Task: estimate the r²SCAN+U result for Rb2TlPuCl6 (P21/c).
Answer: volume 34.6 Å³/atom